| Compound | Symmetry | Case | Theory | Remark | Result |
|---|---|---|---|---|---|
| rhombohedral NaDySe2 | R-3m | H interstitial defect (H(i)) | DD-RSH-CAM | 4f levels left out | ε(1+/1−) − E_v 1.86 eV; E_c − ε(1+/1−) 1.24 eV |
| CaGeO3 | P-1 | V on Ge's site, site 2i at 0.28 0.77 0.5 | hybrid DFT (HSE06) | - | ε(1+/0) − E_v 2.95 eV; E_c − ε(1+/0) 2.27 eV; ε(0/1−) − E_v 4.59 eV; E_c − ε(0/1−) 0.63 eV; ε(1−/2−) − E_v 4.84 eV; E_c − ε(1−/2−) 0.38 eV |
| β-Ga2O3 | C2/m | Fe on Ga's site next to Sn on Ga's site | PBE0 | - | ε(1+/0) − E_v 3.74 eV |
| orthorhombic CuHg2InS4 | Pmn2_1 | H interstitial defect (H(i)) | hybrid DFT (HSE06) | - | ε(1+/0) − E_v 0.72 eV; E_c − ε(1+/0) 0.00 eV |